Calculated properties

r²SCAN run on Y2IrPtIn4 [#38] finished: Y 4d electron count per atom (filled states) = 2.0, normalized first moment of the occupied Y 4d projected density of states about E_F = -2.49 eV, Ir 5d electron count per atom (filled states) = 8.1, normalized first moment of the occupied Ir 5d projected density of states about E_F = -2.39 eV, Pt 5d electron count per atom (filled states) = 9.0, normalized first moment of the occupied Pt 5d projected density of states about E_F = -3.52 eV